First-principles data

Task: estimate the r2SCAN+rVV10 result for a randomly substituted solid solution of MoxSi1−xS2 (x = 0.974) (R3m) (remark: The semilocal gap was 0.09 eV narrower at other k-points than at the end members' valleys, so the gap is too wide by about that).
Answer: cell volume per atom 18.0 A^3/atom

Q: What does r2SCAN with HSE06 band edges give for a calcium antisite on the yttrium site (Ca_Y) in CaY2S4 (Pnma) (Wyckoff position 4c at (0.39, 0.25, 0.92), growth conditions giving the defect its lowest formation energy) (remark: further charges may be stable)?
A: The E_form (E_F at midgap) is 0.41 eV.

Task: estimate the DFT-HSE06 result for Bi2NiTiO6 (11-20) (R3) (terminated by half a layer of O over O, from the bulk band edges).
Answer: VBM depth below vacuum 6.38 eV

Task: estimate the DFT-HSE06 result for chalcopyrite copper gallium ditelluride (110) (terminated by CuGaTe2 over CuGaTe2, from the bulk band edges).
Answer: VBM depth below vacuum 5.14 eV

Task: estimate the r2SCAN+rVV10 result for Rb4Fe2S5 (01-1) (P-1) (terminated by Rb over 2 Rb).
Answer: tensile surface stress τ averaged over in-plane directions 0.1 N/m

Q: What does DFT-r2SCAN give for Fe3Co (101) (I4/mmm) (terminated by half a layer of Fe over Fe, Fe and Co)?
A: The tensile surface stress τ averaged over in-plane directions is 1.6 N/m.

Q: What does r2SCAN with HSE06 band edges give for a bismuth vacancy defect (Vac_Bi) in BiSnSbO6 (P312)?
A: The E_ZPL (electron capture, initial charge -2) is 2.69 eV, the relaxation energy for electron capture in charge state -2 is 1.16 eV, the average vibrational quantum for electron capture by a centre of charge -2 is 59 meV, the lower bound on the Huang–Rhys factor S for electron capture in charge state -2 is 19.8, the classical nonradiative multiphonon (NMP) barrier for electron capture in charge state -2 is 0.51 eV and the PL band maximum ħω_max for radiative capture of a CBM electron in charge state -2 is 1.53 eV.

Q: What does DFT-r2SCAN give for the (211) surface of PdP3 (Im-3) (ending in P over P and P)?
A: The work function φ is 5.07 eV.

Task: estimate the r2SCAN+rVV10 with HSE06 band edges result for a native silver interstitial (Ag_i) in chalcopyrite silver gallium ditelluride (defect formation energy minimized over growth conditions).
Answer: ΔE_f(q = +1) with the Fermi energy at the VBM 0.34 eV, ΔE_f(q = 0) with the Fermi energy at the VBM 1.57 eV and ΔE_f(q = -1) with the Fermi energy at the VBM 3.17 eV

Q: What does r2SCAN on a learned potential's paths give for Sc migration by the vacancy mechanism in Sc2RuAu (P4/mmm) (path: the easiest that leads in all three directions)?
A: The E_m (3D) is 1.13 eV.

Task: estimate the DFT-HSE06 result for UH12C8O6 (001) (P-1) (terminated by half a layer of U over O, from the bulk band edges).
Answer: VBM depth below vacuum 6.35 eV

Q: What does DFT-r2SCAN give for SrSi6 (110) (Cmcm) (terminated by 2 Si over Sr)?
A: The work function φ is 3.64 eV.